First-principles data

Formula  Symmetry  Theory  Result
monoclinic Y<sub>4</sub>AlGaN<sub>6</sub>  C2/m  r2SCAN meta-GGA  mean distance from Al to its 6 nearest neighbours 2.202 Å; mean distance from Ga to its 6 nearest neighbours 2.356 Å
monoclinic Sc<sub>3</sub>In<sub>3</sub>Al<sub>2</sub>N<sub>8</sub>  P2/m  r2SCAN meta-GGA  mean distance from Al to its 6 nearest neighbours 2.152 Å
orthorhombic Al<sub>3</sub>InO<sub>4</sub>Cl<sub>4</sub>  Fmm2  r2SCAN+D3(BJ)  mean distance from Al to its 6 nearest neighbours 2.072 Å
Rh4AlGaSi4  C2/m  r2SCAN meta-GGA  mean distance from Al to its 6 nearest neighbours 2.517 Å; mean distance from Ga to its 6 nearest neighbours 2.526 Å
GaAlIn2As4  P2/m, #10  r2SCAN meta-GGA  mean distance from Al to its 6 nearest neighbours 2.686 Å; mean distance from In to its 6 nearest neighbours 2.818 Å
monoclinic GaAl<sub>3</sub>N<sub>4</sub>  C2/m  HSE06 hybrid DFT  mean distance from Al to its 6 nearest neighbours 2.029 Å
monoclinic Cu<sub>3</sub>Y<sub>2</sub>AlO<sub>6</sub>  C2/m  HSE06 hybrid DFT  mean distance from Al to its 6 nearest neighbours 1.953 Å; mean distance from Y to its 6 nearest neighbours 2.266 Å
Mn2Fe4AlSn5  Immm  r2SCAN meta-GGA  mean distance from Al to its 6 nearest neighbours 2.603 Å
orthorhombic Mn<sub>2</sub>Fe<sub>4</sub>Al<sub>3</sub>Sn<sub>3</sub>  Imm2  r2SCAN meta-GGA  mean distance from Al to its 6 nearest neighbours 2.594 Å